According to PBEsol+D3, LiSrAs (lithium strontium arsenide) (P-6m2, no. 187) has a mean electron mass of 0.79 m_e.
At the PBEsol level, the Ta-Nb-Pt-Al compound TaNb2Pt3Al6 (Cmmm, no. 65) (remark: doubtful: the cell and its end members may not have kept one structure) shows an energy of mixing from NbPtAl2 and TaPtAl2 in the P4/mmm structure of 0.779 meV/atom.